First-principles data

1. Na4MoO5 in F-43m: r²SCAN total magnetic moment per atom 0.00 μB per atom
2. Co2VAl in Fm-3m: r²SCAN total magnetic moment per atom 0.50 μB per atom; vs expt.: saturation moment per atom = 0.412 μB (L2_1/B2, partial B2 disorder)
3. Lu5Mn6C9 in I-43m: r²SCAN total magnetic moment per atom 0.00 μB per atom
4. BeHfN2 in P6_3mc: r²SCAN total magnetic moment per atom 0.00 μB per atom
5. Rb2AgInBr6 in I4/m: r2SCAN+rVV10 total magnetic moment per atom 0.00 μB per atom
6. Ni2CrF6 in P4_2/mnm: r2SCAN+U total magnetic moment per atom 0.00 μB per atom
7. Fe2AlSi2 in Pcca: r²SCAN total magnetic moment per atom 0.00 μB per atom
8. K2TiF6 in P-3m1: PBE total magnetic moment per atom 0.00 μB per atom
9. DyMg7 in Cmcm: PBE (remark: 4f moments left out) total magnetic moment per atom 0.00 μB per atom
10. Lu4W3Mo3O24 in C2: r²SCAN total magnetic moment per atom 0.00 μB per atom
11. BaPbBr4 in Pmn2_1: r2SCAN+rVV10 total magnetic moment per atom 0.00 μB per atom
12. BiInS3 in Pnma: rev-vdW-DF2 total magnetic moment per atom 0.00 μB per atom
13. CsHgBr3 in Pm-3m: r2SCAN+rVV10 total magnetic moment per atom 0.00 μB per atom
14. Mg2AlSi2N5 in P1: r²SCAN total magnetic moment per atom 0.00 μB per atom
15. elpasolite K2NaFeF6: r²SCAN total magnetic moment per atom 0.00 μB per atom
16. LaNiZn4Ge2 in P4/mmm: r²SCAN total magnetic moment per atom 0.00 μB per atom
17. Ti2Sb in P6_3/mmc: PBEsol total magnetic moment per atom 0.00 μB per atom
18. Ra2SiS4 in C2/m: r2SCANh total magnetic moment per atom 0.00 μB per atom
19. NaLiLu2Te4 in R-3m: r2SCAN+rVV10 total magnetic moment per atom 0.00 μB per atom
20. LiNdO2 in I-4m2: r²SCAN (remark: 4f moments left out) total magnetic moment per atom 0.00 μB per atom
21. AgC4N3 in R-3c: r²SCAN total magnetic moment per atom 0.00 μB per atom
22. LaBe2B2 in I4/mmm: r²SCAN total magnetic moment per atom 0.00 μB per atom
23. ScMoB4 in Cmcm: r²SCAN total magnetic moment per atom 0.00 μB per atom
24. ordered Zr0.75Ti0.25Fe2 in R3m: r²SCAN total magnetic moment per atom 1.17 μB per atom